Calculated properties

1. bare Cu(111) slab, surface Cu atom (bonded to 9 Cu, and to Al of the adsorbate; level with the adsorbate-free surface's top heavy atom; one of 3 alike) beside intact adsorbed AlMe, surface coverage 1.14 nm⁻²: r2SCAN on r2SCAN+rVV10 geometries Bader charge on Cu in the ground state -0.35 e, Bader charge on Cu in the core-hole state, including the charge of the hole 0.17 e